First-principles data

PET-OMat-S (machine-learned potential) gives CaSrSb4 (P-1, no. 2) (+1% (001) biaxial strain, out-of-plane dimension fixed) (remark: without LO-TO splitting) a highest phonon wavenumber at q = 0 (without LO–TO splitting) of 151 cm^-1.
MACE-MPA-0 (machine-learned potential) gives Ca2PF (Pmmn, no. 59) (remark: without LO-TO splitting) a highest phonon wavenumber at q = 0 (without LO–TO splitting) of 330 cm^-1.